{"formula": "V2TiCsO7", "sg": "P2/c, #13", "xc": "PBE+U", "largest spin moment on one atom [μB]": 0.600}
{"formula": "Li3PS2Se2", "sg": "Fmm2, #42", "case": "ε_[001] = -3%, uniaxial", "xc": "DFT-PBE", "lattice constant a [Å]": 9.018, "lattice constant b [Å]": 9.296, "lattice constant c [Å]": 8.207, "density [g/cm³]": 2.644, "mean distance to the nearest neighbour [Å]": 2.271, "shortest distance from P to its first shell of neighbours [Å]": 2.070}
{"formula": "In2ZnP2I2", "sg": "R3m, #160", "xc": "rVV10", "lattice constant a [Å]": 4.166, "lattice constant c [Å]": 86.74, "density [g/cm³]": 4.668, "mean distance to the nearest neighbour [Å]": 2.688}
{"formula": "4H-SiC", "sg": "P63mc", "case": "+1% biaxial strain in the (0001) plane", "xc": "PET-OMat-S (machine-learned potential)", "lowest optical phonon at the zone centre (negative if imaginary) [cm⁻¹]": 191.9}
{"formula": "InLiB2Si2", "sg": "P-3m1, #164", "case": "under 3 GPa", "xc": "vdW-DF-C09", "density of states within about 0.2 eV of the Fermi level [states/eV per atom]": 0.222}
{"formula": "Ru (ruthenium)", "xc": "MS2", "density of states within about 0.2 eV of the Fermi level [states/eV per atom]": 0.754, "mean Fermi velocity [10⁵ m/s]": 7.032}
{"formula": "NbTi3O8", "sg": "P2/m", "case": "-1% biaxial strain in the (010) plane", "xc": "DFT-r2SCAN", "lattice constant a [Å]": 4.619, "lattice constant b [Å]": 2.998, "lattice constant c [Å]": 9.243, "density [g/cm³]": 4.730, "mean distance to the nearest neighbour [Å]": 1.962, "shortest distance from O to its first shell of neighbours [Å]": 1.938}
{"formula": "B-tantalum pentoxide", "sg": "C2/c, #15", "xc": "DFT-PBEsol", "mean distance from the Ta site to its 6 nearest neighbours [Å]": 2.000}